Computed values

| Formula | Space group | Case | Functional | Remark | Result |
|---|---|---|---|---|---|
| CsNa2Bi | P-3m1 | neutral Bi vacancy, 32-atom cell, from the pure elements | r2SCAN+SOC | doubtful: it includes the strain energy of another functional's geometry | defect formation enthalpy ΔH_f 3.01 eV |
| PdTa(110) surface | No. 123 | film thickness 5.9 Å | r2SCAN+SOC | - | γ_surf 2.45 J m⁻² |
| Pd4RuSc5(110) surface | No. 123 | film thickness 9.1 Å | DFT (PBEsol) | - | workfunction 3.81 eV |
| Fe15Co | Pm-3m | - | DFT (r2SCAN) | - | average DOS within approximately ±0.4 eV of the Fermi level 0.715 states/eV per atom; spin polarisation near the Fermi level -38.26 %; largest single-site spin moment (m_max) 2.614 μB |
| AlNbC2 | R-3m | (11-20) surface, 9.3 Å film | mBEEF | - | workfunction 4.40 eV |
| HgGd(110) surface | No. 221 | film thickness 7.8 Å | hybrid DFT (HSE06) | - | calculated band-gap energy 0.00 eV |
| Pb3Mg2S4Se(11-20) surface | No. 166 | film thickness 8.0 Å | PET-MAD-S 1.6 (machine-learned potential) | doubtful: the cells may differ in a second way, such as a distortion that only some of them made, so their differences needn't come from the stated change | γ_surf 0.35 J m⁻² |
| In2Te | No. 164 | - | DFT (PBEsol) | - | mean atomic volume 29.7 Å3/atom |
| Hg3CdTe4 | Pc | - | DFT (r2SCAN) | - | theoretical density 7.154 g cm⁻³; mean nearest-neighbour distance 2.844 Å; unit-cell parameter a 8.044 Å; b 9.303 Å; unit cell dimension c 8.050 Å; angle between the a and c axes of the conventional cell 109.3 deg |
| L10 IrNb | - | Li substituting for Ir, on 1 of 16 sublattice sites | DFT (r2SCAN) | - | unit-cell parameter a 2.868 Å; unit cell dimension c 3.858 Å; ⟨d⟩ from the doped site to its 12 NNs 2.859 Å; change in average atomic volume 0.210 % |
| pyrite-type PbO2 | Pa-3 | (110) surface, 5.7 Å film | HSE12s | - | CBM depth below vacuum 6.55 eV |
| AgLa2F8 | No. 12 | - | DFT (PBEsol) | - | K_0 37 GPa |
| Ga4Al2SeS5 | No. 8 | - | rev-vdW-DF2 | - | mean atomic volume 22.4 Å3/atom |
| In3Ag5 | No. 65 | - | optB88-vdW | - | average DOS within approximately ±0.4 eV of the Fermi level 0.317 states/eV per atom |
| PdLa3(100) surface | No. 62 | film thickness 10.8 Å | rev-vdW-DF2 | - | workfunction 3.10 eV |
| MoW2S4Te2 | No. 8 | two-dimensional structure, 2 layers thick | r2SCAN+rVV10 | - | m_h* (harmonic average over directions) 2.338 m_0 |
| RhPt8Al2 | C2/m | (001) surface, 5.9 Å film | DFT (r2SCAN) | - | mean nearest-neighbour distance 2.577 Å; extent of the slab's atomic coordinates along the surface normal 5.090 Å; minimum nearest-neighbour distance 2.532 Å |
| ScYCSe | No. 186 | neutral Se vacancy, 32-atom supercell, referenced to the pure elements | r2SCAN+SOC | doubtful: it includes the strain energy of another functional's geometry | defect formation enthalpy ΔH_f 4.25 eV |
| LaSbP2(010) surface | No. 8 | film thickness 15.9 Å | LAK | doubtful: it includes the strain energy of another functional's geometry | γ_surf 0.71 J m⁻² |
| Ca3IrAl3Si2 | - | (10-10) film, about 12 Å thick (on the ordered crystal's own axes), with Mg for the outermost Ca | v2-sregTM | - | workfunction 4.07 eV |
| Au3SrGe | No. 12 | neutral Au-on-Ge antisite, 30-atom supercell, referenced to the pure elements | WC | doubtful: it includes the strain energy of another functional's geometry | defect formation enthalpy ΔH_f 0.58 eV |
| GaMoTa2 | No. 123 | Al substituting for Ga, on 1 of 8 sublattice sites | WC | - | average DOS within approximately ±0.4 eV of the Fermi level 0.604 states/eV per atom |
| V2Se3SN6Cl4 | P1 | - | DFT (r2SCAN) | doubtful: it includes the strain energy of another functional's geometry | formation energy -0.25 eV per atom |
| Ag2Au6Mn | No. 12 | - | DFT-LDA | - | total magnetic moment per atom 0.47 μ_B/atom |
| Au4MnY | - | thin film exposing the (110) face, about 8 Å thick, with copper in place of the outermost gold | DFT (PBEsol) | doubtful | average DOS within approximately ±0.2 eV of the Fermi level 0.588 states/eV per atom; spin polarisation near the Fermi level -8.31 % |
| Ru2Co | P-3m1 | (0001) surface, 18.9 Å film | optB88-vdW | - | workfunction 5.20 eV |
| scheelite-type yttrium vanadate | - | Pt substituting for vanadium, on 1 of 4 sublattice sites | DFT (PBEsol) | - | net μ_spin per cell 1 μB; largest single-site spin moment (m_max) 0.363 μB |
| lead(II) zirconate | No. 55 | - | DFT-LDA | doubtful: it includes the strain energy of another functional's geometry | formation energy -2.74 eV per atom |
| TiNiSi-type CoMnGe(001) surface | - | film thickness 3.5 Å | DFT (r2SCAN) | - | total magnetic moment per atom 1.85 μ_B/atom |
| Pt2Te3 | No. 167 | neutral Te vacancy, 30-site supercell | DFT (r2SCAN) | - | avg. 1NN radial relaxation around the defect (+ outward, − inward) 0.036 Å; displacement d_max of the most displaced host atom 0.171 Å |
| wurtsalt ZrZnN2(11-20) surface | - | film thickness 6.5 Å | DFT (r2SCAN) | - | γ_surf 1.54 J m⁻² |
| Hf3Ti2C5 | C2/m | Nb substituting for Ti, 1 in 6 | PET-OMAD-S (machine-learned potential) | - | substitution energy E_sub -0.03 eV |